DFT results

Task: estimate the LAK with a full core hole on r2SCAN geometries result for an O atom (neighbours Ga at 1.83 Å (which has 4 O), In at 2.15 Å (5 O), In at 2.18 Å (5 O)) in low-density amorphous InGaZnO4 (5.24 g/cm³) (defect-free quenched configuration #5, spectral broadening 1 eV, measured ZnO peak used as the energy calibration standard) (remark: not checked against measurements; a learned potential made the glass).
Answer: peak cross-section of the O K-edge absorption (1st of 2 peaks) 1.19 Mb and peak cross-section of the O K-edge absorption (2nd of 2 peaks) 0.60 Mb

Task: estimate the LAK with a full core hole on r2SCAN geometries result for an O atom (neighbours Ga at 1.88 Å (which has 5 O), Zn at 1.90 Å (4 O), In at 2.27 Å (5 O), Zn at 2.28 Å (5 O)) in amorphous In-Ga-Zn oxide (In:Ga:Zn = 2:3:1) (defect-free, quenched sample 1, 1 eV broadening, energy scale calibrated to ZnO's measured peak) (remark: not checked against measurements; a learned potential made the glass).
Answer: peak cross-section of the O K-edge absorption (1st of 3 peaks) 0.98 Mb, peak cross-section of the O K-edge absorption (2nd of 3 peaks) 0.60 Mb and peak cross-section of the O K-edge absorption (3rd of 3 peaks) 0.58 Mb